DFT results

Within DFT (PBEsol), the (001) facet of strontium gold carbide Sr$_{2}$AuC in Cmcm (thickness t = 12.5 Å) is found to have a work function Φ of 2.93 eV.

TiGe$_{3}$O$_{8}$ in P2 was studied in PET-MAD-S 1.6 (machine-learned potential), where its ΔE$_{mix}$ vs. Pbcn GeO$_{2}$ and Pbcn TiO$_{2}$ equals 11.92 meV atom⁻¹.

Within DFT (PBE), the (100) facet of Pt-Hg-Pb compound PtHgPb$_{4}$ in I422 (thickness t = 11.3 Å) is found to have a work function Φ of 3.83 eV.

Within DFT (PBEsol), chlorine incorporated on the oxygen sublattice in yttrium silver oxide YAgO$_{2}$ in P6$_{3}$/mmc (on 1 of 16 sublattice sites) (remark: doubtful: the moment doesn't fit the electron count, so bands are partly filled on this k-mesh) is found to have a net magnetic moment of the simulation cell (spin only) of 0.890 Bohr magnetons and a maximum spin magnetic moment on a single atom of 0.127 Bohr magnetons.

The (100) facet of MgHg$_{2}$SeTe$_{2}$ in I-4m2 (thickness t = 6.9 Å) was studied in HSE06 hybrid DFT, where its calculated E$_{g}$^dir equals 1.522 eV.

Ga$_{3}$As$_{2}$Sb in Imm2 was studied in PBE+D3(BJ), where its calculated energy gap equals 0.00 eV.

Within DFT (PBE), LiNa$_{3}$H$_{8}$O$_{4}$Cl$_{4}$ in C2/m is found to have a G$_{H}$ of 11.17 GPa, an E$_{Hill}$ of 28.42 GPa, a highest Gamma-point phonon wavenumber of the calculated cell of 3411 cm⁻¹, a ΔE$_{mix}$ vs. Cmcm LiH$_{2}$OCl and Cmcm NaH$_{2}$OCl of 2.760 meV atom⁻¹, a Poisson's ratio (Voigt–Reuss–Hill average) of 0.272 and a longitudinal wave velocity of the polycrystalline aggregate of 4.528 km s⁻¹.

A sheet of Y2Te2Se was studied in DFT (PBEsol), where its lattice parameter a equals 4.200 angstrom and its thickness t measured between outermost atomic centres equals 6.873 angstrom.

Within DFT (PBE), Sr4Hf4Pb4BiAs in P1 is found to have a mass density of 8.713 g/cm³, an average nearest-neighbor distance of 2.938 angstrom, a lattice parameter a of 6.522 angstrom, a b-axis lattice constant of 8.590 angstrom, a lattice parameter c of 8.770 angstrom and an average distance d$_{avg}$ from Bi to the 6 nearest atoms of 3.217 angstrom.

Within PET-MAD-S 1.6 (machine-learned potential), the (10-10) facet of lead cadmium sulfide PbCdS$_{2}$ in R-3m (thickness t = 5.8 Å) is found to have a surface energy per unit area of 0.52 J/m².

Within EAM (force field), CoNi2Cu2 in I4/mmm is found to have a bulk elastic modulus of 154 GPa.

A neutral S vacancy (site 2 of 4) in Mo3ReS8 in Pmm2 (24-atom cell) was studied in rev-vdW-DF2 (remark: doubtful: the average over energy may be far from the value at the Fermi level itself, and can even change the other way), where its N(E) within ~0.4 eV of E$_{F}$ equals 0.153 states/eV per atom.

Within HSE03, a sheet of MoWS$_{2}$Se$_{2}$ in Cm (thickness of 3 layers) (remark: doubtful) is found to have an E$_{vac}$ − E$_{CBM}$ of 4.01 eV.

A sheet of tantalum tungsten sulfide TaWS$_{4}$ in Pmma (1-layer slab) was studied in PBE+D3(BJ), where its work function Φ equals 5.77 eV.

the cesium iodide CsI$_{3}$ in Pnma was studied in DFT-LDA (remark: doubtful: it includes the strain energy of another functional's geometry), where its enthalpy of formation equals -1.20 eV per atom. In experiments on CsI3 (Pnma), the formation enthalpy is -361 kJ/mol (orthorhombic).

Within r2SCAN meta-GGA, the (100) facet of Al$_{5}$PAs$_{4}$ in Imm2 (thickness t = 4.0 Å) (remark: doubtful: it includes the strain energy of another functional's geometry) is found to have a surface energy per unit area of 0.71 J/m².